DFT (r2SCAN) run on VCuCd2 (P4/mmm, no. 123), on the lattice of VCuGa2 finished: net magnetization = 0.5 μB/atom
hybrid DFT (HSE06) run on LuGaAl2O6 (P4/mmm, no. 123) finished: D(E) averaged from about 0.2 eV below to about 0.2 eV above EF = 0.091 states/eV per atom
vdW-DF2 run on V6Cu3Ag (Amm2, no. 38), +2% biaxial strain in the (100) plane, other dimensions held finished: D(E) averaged from about 0.2 eV below to about 0.2 eV above EF = 0.864 states/eV per atom
rev-vdW-DF2 run on RuS4 (C2/c, no. 15) finished: D(E) averaged from about 0.4 eV below to about 0.4 eV above EF = 0.673 states/eV per atom
MACE-MPA-0 (machine-learned potential) run on La4PTe2Se (P2/m, no. 10), on the lattice of La4PTe2S finished: bulk modulus B0 = 65 GPa
M05-2X run on C4H5N2O3P (P21/c, no. 14), at 2 GPa finished: computed lowest direct band-gap energy E_dir = 6.790 eV
PET-OMat-S (machine-learned potential) run on CaTlSn4 (Immm, no. 71) (remark: doubtful: it relaxed to a cell whose proportions differ from the given one's by over 8%) finished: bulk modulus B0 = 38 GPa
SOGGA run on BaS6 (C2/c, no. 15) finished: CBM effective mass = 1.01 m0
DFT (r2SCAN) run on Y9Al3SO2 (P-3m1, no. 164), +1.5% uniaxial strain along [0001] finished: average strain perpendicular to the loading direction = -0.416 %
SevenNet-0 (machine-learned potential) run on Ba2CaTaSe6 (C2/m, no. 12) finished: volume per atom = 30 Å³ per atom
DFT (PBEsol) run on NaFeH3 (P63/mmc), spins 90° spiral (remark: doubtful) finished: relative energy ΔE (FM start = 0) = 80.23 meV per Fe atom
DFT (PBEsol) run on Pb3HgTe4 (P4/mmm, no. 123), at 4 GPa finished: reflectance at 589 nm = 67.16 %, 193 nm refractive index = 1.385, optical constant k at λ = 193 nm = 1.885